Calculated properties

the gas-phase reaction As(NiPr2)3 → As(NHiPr)(NiPr2)2 + propene by transition-state theory on PBE0-D3(BJ) (remark: not checked against measurements) -> log10 of the high-pressure rate constant in s⁻¹ (200 °C) -15.0, log10 of the high-pressure rate constant in s⁻¹ (300 °C) -10.0, log10 of the high-pressure rate constant in s⁻¹ (400 °C) -6.4
CH$_2$ adsorbate on the clean (111) surface of rhodium, adsorbed without dissociation, 1.01/nm² by r2SCAN+rVV10 (remark: at best metastable, as a reacted form is lower in r2SCAN+rVV10) -> deformation energy of the surface 0.16 eV, deformation energy of the adsorbate 0.65 eV, interaction energy of the deformed adsorbate and surface -5.13 eV, nonlocal dispersion term of the adsorption energy -0.18 eV, zero-point energy change on adsorption 0.12 eV, highest harmonic wavenumber of the adsorbate 3039 cm-1
germanium-I, Ge self-interstitial (Ge$_\text{i}$), at the measured lattice, charge +1, spin 1/2, about Cs symmetry, nucleus: Ge with 4 Ge at 2.44 to 2.46 Å, 3.39 Å from the atom with the most spin, mean of 2 alike by PBEsol on HSE06 geometries (remark: this charge is never the stable one; the isotropic part lacks core polarization) -> isotropic ⁷³Ge hyperfine coupling a -7.83 MHz, axial ⁷³Ge hyperfine coupling b (A∥ = a + 2b) -0.26 MHz
reaction Ir(CH2CHCHCH2)(Cp)* + O* → Ir(cyclo[CCHCHCHCH])(CH2CHCHCH2)* + OH* on Ir(211) by RPBE//rev-vdW-DF2 (remark: the barrier may be far too high, as the path may not begin at the reactant's lowest pose) -> activation barrier from the separately adsorbed reactants 1.07 eV
aqueous cleavage of the Si-Si bond of SiH2-SiH2 in the ring SiH2(SiH2)4 (a cluster model of amorphous silicon) by F⁻, plus 3 explicit H2O, etchant conc. 1 M, proceeding associatively by LC-ωPBE-D3(BJ)/SMD//B3LYP-D4 (remark: this method missed its lab check) -> Gibbs energy of the reactant complex relative to the separated reactants (25 °C) 20.6 kJ/mol, Gibbs energy of the first transition state relative to the separated reactants (Si-F forms, 25 °C) 65.5 kJ/mol, Gibbs energy of the first intermediate relative to the separated reactants (adduct, 25 °C) 58.2 kJ/mol, Gibbs energy of the second intermediate relative to the separated reactants (with the bond broken and a new group on the center, 25 °C) 96.4 kJ/mol, Gibbs energy of the third intermediate relative to the separated reactants (with the bond broken and a new group on the center, 25 °C) 92.7 kJ/mol, Gibbs energy of the fourth transition state relative to the separated reactants (H transfer, 25 °C) 99.0 kJ/mol
polar orthorhombic hafnium(IV) oxide in Pca2$_1$, no. 29, C-vacancy pair (CO–VO), lowest-energy configuration for each charge state by DD-r2SCAN (remark: not checked against measurements) -> lowest principal value of the elastic dipole (positive if it expands the crystal) (charge 0) -4.8 eV, middle principal value of the elastic dipole (positive if it expands the crystal) (charge 0) 10.0 eV, highest principal value of the elastic dipole (positive if it expands the crystal) (charge 0) 15.9 eV
initially bare Pt(110), after adsorbing 2.3 Cl per nm², removal of one surface atom as Pt(g), 0.87 nm² cell by rev-vdW-DF2//r2SCAN+rVV10 (remark: not checked against measurements; an upper bound; its electronic state is in doubt; r2SCAN+rVV10's magnetism here may be an artefact) -> removal energy (at the easiest site found, with any ligands taken from the surface) 5.91 eV
isolated neutral Ni–Zn diatomic system, energies in the center-of-mass system, collision at zero impact parameter, lowest state found by scalar-relativistic LDA (remark: not checked against measurements) -> distance of closest approach (at 1000 eV) 0.537 Å, distance of closest approach (at 3000 eV) 0.3829 Å
MoF$_6$* on Mo(111) by rev-vdW-DF2 -> zero-point energy change on adsorption -0.06 eV, net Bader charge on the adsorbate -1.39 e, work function change on adsorption (one adsorbate per 1.2 nm²) 1.30 eV, highest harmonic wavenumber of the adsorbate 652 cm-1
a-InGaZnO$_4$ (cooling rate 3 K/ps), Ga atom (bonded to 4 O at 1.83 to 1.88 Å) (the higher in coupling of 2 such), non-defective cell, melt-quench realization 8 by r²SCAN (remark: such values missed their lab check; a learned potential made the glass) -> quadrupole coupling C_Q of ⁷¹Ga 11.9 MHz, field-gradient asymmetry η 0.70
TiO$_2$ with a rutile-type crystal structure, (100) film clamped to the lattice of RuO2, space group Pnn2, the ideal rutile cell's axes by GGA-PBEsol (remark: not checked against measurements; the cell is polar, so this may be a frozen ferroelectric's response; undoped rutile TiO2 comes out much too soft) -> ionic polarization from formal charges 37.0 μC/cm²
amorphous InGaZnO_x (In/Ga/Zn molar ratio 2/1/1), O atom (neighbours Ga at 1.97 Å (which has 5 O), Zn at 1.97 Å (4 O), In at 2.07 Å (4 O), In at 2.56 Å (4 O); 2.75 Å from the defect) at an O vacancy (charge +1; the missing O was bonded to 3 In and 1 Zn; nearest metals Zn at 1.9 Å, In at 2.0 Å, In at 2.4 Å, In at 2.7 Å and Zn at 3.5 Å) by r²SCAN (remark: a learned potential made the glass; this form is never the stable one in HSE06) -> net s spin on the atom (in its PAW sphere) 0.005 electrons, net p spin on the atom (in its PAW sphere) 0.067 electrons
Sr$_2$Cu$_6$P$_5$ (strontium copper phosphide) in I4/mmm, no. 139, relaxed using the r2SCAN functional by r2SCAN+SOC + Boltzmann transport with a constant mean free path (remark: the same calculation in r2SCAN missed its lab check) -> ordinary weak-field Hall coefficient at 295 K (negative if electron-like) (field along a) 16.1 ×10⁻¹⁰ m³/C, ordinary weak-field Hall coefficient at 295 K (negative if electron-like) (field along c) 2.53 ×10⁻¹⁰ m³/C, ordinary weak-field Hall coefficient at 295 K (negative if electron-like) (averaged over directions) 11.6 ×10⁻¹⁰ m³/C
Mo substituting for Al at the Σ5 (310)[001] symmetric tilt grain boundary in CsCl-type NiAl, one solute atom per 0.78 nm² by RPBE (remark: not checked against measurements) -> Rice-Wang change in the work of separation per solute atom (negative if embrittling) (solute at its most stable site on either fracture surface) 0.15 eV
single Ti adatom on a defect-free, free-standing h-BN monolayer, adatom at its binding site by r2SCAN+rVV10 -> Bader charge of Ti 0.37 e, Hirshfeld moment of Ti 3.23 μB, net spin moment 4 μB, shortest Ti-N distance 2.49 Å, shortest Ti-B distance 2.51 Å
gaseous AlH2(OEt) by PBE0-D3(BJ) -> Al-H distance (centre to ligand) 1.584 Å, Al-O distance (centre to ligand) 1.687 Å, intrinsic atomic orbital charge on the central Al 0.97 e, Bader charge on the central Al 2.31 e